Simulation summary

Sr4Ba2Sb3F2 (No. 139) by r2SCAN+rVV10 -> spectral reflectance R(λ) at 450 nm 32 %, spectral reflectance R(λ) at 550 nm 28 %, spectral reflectance R(λ) at 633 nm 24 %, spectral reflectance R(λ) at 650 nm 23 %
CrAlBiO6 (No. 102) by r2SCAN -> V_zz(Bi) 15.4 ×10²¹ V/m², EFG asymmetry (Bi) 0.12, magnitude of e²qQ/h at the Bi site 157 MHz, highest pure quadrupole resonance frequency of bismuth 26.1 MHz, V_zz(Al) 0.74 ×10²¹ V/m², EFG asymmetry (Al) 0.65
SnRhRu2Sc4 (No. 166) by r2SCAN -> d_NN(Sc–Rh) 2.69 Å, d_NN(Sc–Ru) 2.77 Å, d_NN(Sc–Sn) 2.90 Å
La8C3N (No. 186) by r2SCAN -> mean La Bader volume 30.3 Å³, mean C Bader volume 18.6 Å³, mean N Bader volume 17.4 Å³
In6Pd2Mg (No. 12) by r2SCAN -> bandwidth of hyperbolic dispersion 0.00 eV, average imaginary part of the interband relative permittivity (800–2500 nm) 53
C36H34N2NiO6 (No. 2) by r2SCAN+rVV10 -> B/G 2.07, longitudinal wave velocity 4.15 km/s, shear wave velocity 2.25 km/s, mean sound speed 2.51 km/s, Debye temperature 355 K, minimum lattice thermal conductivity κ_min 1.1 W/(m·K)
BiPd2Ba2 (No. 71) by r2SCAN+rVV10 -> real part ε_1 of the complex permittivity for 633 nm light 6.0, ε_2 at 633 nm 13
Zn6AuCa2 (No. 164) by r2SCAN -> n(Au 5d) per atom summed over filled states 9.8, E_F-referenced center of mass of the occupied Au 5d partial DOS -4.94 eV, n(Zn 3d) per atom summed over filled states 10, E_F-referenced center of mass of the occupied Zn 3d partial DOS -7.55 eV
Na4BaCu3F12 (Im-3) by r2SCAN+U -> opposite-spin valence band edge below the VBM 0.56 eV, CBM offset between the two spin channels 2.21 eV
In2ZnCa2 (No. 12) by r2SCAN -> d_NN(Zn–In) 2.69 Å, d_NN(Ca–In) 3.26 Å
C2H9ClFeN3O3S (No. 2) by r2SCAN+rVV10 shifted to the HSE06 gap -> refractive index at 589 nm for light polarized at 35° to a 1.79, n(589 nm) at 19° from c 2.42, n(589 nm) at 14° from the b axis 2.51
Os2PrB2 (No. 70) by r2SCAN -> d_NN(Os–B) 2.10 Å, d_NN(Pr–B) 2.90 Å
Ba3SiN3 (No. 64) by r2SCAN+rVV10 -> heat of formation -1.03 eV per atom
Sn2MnBaBr8 (No. 2) by HSE06 -> computed lowest direct bandgap 3.73 eV, computed E_g (with SOC) 3.60 eV
Ra2LuRuO6 (Fm-3m) by r2SCAN -> average partial charge on radium by Bader partitioning 1.62 e, average partial charge on lutetium by Bader partitioning 2.17 e, average partial charge on ruthenium by Bader partitioning 2.10 e, average partial charge on oxygen by Bader partitioning -1.25 e
Ag3TlBr2Cl6 (No. 12) by HSE06 -> largest sphere-integrated Ag moment magnitude 0.32 μB, largest sphere-integrated Br moment magnitude 0.25 μB, largest sphere-integrated Cl moment magnitude 0.10 μB